Computed values

Q: What does SOGGA give for Cu substituting for Co in CoPt4 [I4/mmm] (1 in 5)?
A: The density of states within about 0.4 eV of the Fermi energy is 1.282 states/eV per atom, the spin polarisation in the vicinity of the Fermi level is -17.18 %, the total spin magnetic moment of the cell is 12.69 μB and the maximum site-projected spin moment is 2.003 μB.